DFT results

[DFT-LDA] In4Al3AsSb6 in P1, no. 1, neutral As-on-In antisite defect (site 3 of 4), 28-atom supercell, referenced to the pure elements (remark: doubtful: it includes the strain energy of another functional's geometry): formation energy = 1.4 eV
[revTPSS] In4Al2P3As3 in R3, no. 146, neutral vacancy on the As sublattice (site 1 of 3), 24-atom supercell, referenced to the pure elements (remark: doubtful: it includes the strain energy of another functional's geometry): formation energy = 1.7 eV
[GGA-PBEsol] In3Al3P2As4 in C222, no. 21, neutral Al-on-In antisite defect (next to 2 As and 2 P), 24-atom supercell, referenced to the pure elements: formation energy = -0.5 eV
[GGA-PBEsol] Zr6InAl in Pm-3, no. 200, neutral Al-on-In antisite defect, 32-atom supercell, referenced to the pure elements: formation energy = 0.1 eV
[DFT-LDA] ScZn2 in P63/mmc, neutral Sc vacancy, 36-atom cell, Zn-rich (remark: doubtful: it includes the strain energy of another functional's geometry): formation energy = 1.4 eV
[BEEF-vdW] TiIrSi in P31m, no. 157, neutral vacancy on the Si sublattice (next to 6 Ir and 3 Ti), 27-atom supercell, referenced to the pure elements (remark: doubtful: it includes the strain energy of another functional's geometry): formation energy = 2.2 eV
[rVV10] W2VReS8 in Pmm2, neutral V-on-W antisite (site 1 of 2), 24-atom cell, from the pure elements: formation energy = -0.2 eV
[HSE06 hybrid DFT] MgGe2I6 in P-1, no. 2, neutral Mg self-interstitial, 36-atom supercell, referenced to the pure elements (remark: doubtful: it includes the strain energy of another functional's geometry): formation energy = 0.2 eV
[MACE-MPA-0 (machine-learned potential)] Sc2PbZrO6 in R3, neutral O vacancy (site 2 of 2), 30-atom cell, from the pure elements: formation energy = 4.9 eV
[r2SCAN meta-GGA] Sc4SeS3 in Cmmm, no. 65, neutral S-on-Se antisite defect, 32-atom supercell, referenced to the pure elements: formation energy = -0.5 eV
[HSE06 hybrid DFT] Sc6RuBi2 in P-62m, no. 189, neutral vacancy on the Sc sublattice (12-fold site), 27-atom supercell, referenced to the pure elements (remark: doubtful: it includes the strain energy of another functional's geometry): formation energy = 2.0 eV
[rVV10] BaBi2F12 in P-1, no. 2, neutral vacancy on the F sublattice (site 5 of 6), 30-atom supercell, referenced to the pure elements (remark: doubtful: a label or description may not fit the structure that was computed): formation energy = 2.0 eV
[r2SCAN+rVV10+SOC] Ba4ZnAl in P4/mmm, no. 123, neutral Ba self-interstitial, 24-atom supercell, referenced to the pure elements (remark: doubtful: a label or description may not fit the structure that was computed): formation energy = 1.1 eV
[r2SCAN meta-GGA] Mo2Ru3Si3Ge2 in P2/m, no. 10, neutral vacancy on the Ge sublattice, 30-atom supercell, referenced to the pure elements: formation energy = 0.7 eV
[HSE06 hybrid DFT] Sc3GaN4 in C2/m, neutral Ga vacancy, 32-atom cell, from the pure elements (remark: doubtful: it includes the strain energy of another functional's geometry): formation energy = 7.1 eV
[DFT-LDA] SnSSe in P6_3mc, no. 186, neutral Sn-on-Se antisite defect, 24-atom supercell, referenced to the pure elements (remark: doubtful: a label or description may not fit the structure that was computed): formation energy = 0.7 eV
[r2SCAN meta-GGA] Mg2Cd3S5 in Imm2, no. 44, neutral vacancy on the S sublattice (next to 3 Cd and 1 Mg), 30-atom supercell, referenced to the pure elements: formation energy = 3.3 eV
[GGA-PBEsol] ZnTiN2 in I-42d, no. 122, neutral F at an interstitial site, 40-atom supercell, referenced to the pure elements: formation energy = 0.2 eV
[r2SCAN+D3(BJ)] Ga3AlN4 in Fmm2, no. 42, neutral vacancy on the N sublattice (site 1 of 4), 32-atom supercell, referenced to the pure elements: formation energy = 4.8 eV
[DFT-LDA] TiCo2NiSi2 in Pmn2_1, no. 31, neutral Ni-on-Ti antisite defect, 24-atom supercell, referenced to the pure elements (remark: doubtful: it includes the strain energy of another functional's geometry): formation energy = 1.3 eV
[DFT-LDA] PbSn4Se5 in C2/m, no. 12, neutral H at an interstitial site, 30-atom supercell, referenced to the pure elements (remark: doubtful: it includes the strain energy of another functional's geometry): formation energy = 1.0 eV
[PET-MAD-S 1.6 (machine-learned potential)] Ba8Pt5 in Amm2, no. 38, neutral vacancy on the Ba sublattice (9-fold site), 26-atom supercell, Pt-rich conditions: formation energy = 0.5 eV
[optPBE-vdW] In3Al3P4Sb2 in P1, no. 1, neutral In-on-Sb antisite defect (next to 1 Al and 3 In), 24-atom supercell, referenced to the pure elements (remark: doubtful: it includes the strain energy of another functional's geometry): formation energy = 1.4 eV
[r2SCAN meta-GGA] K5PdO2Br in P4/mmm, neutral K interstitial, 36-atom cell, from the pure elements: formation energy = 0.9 eV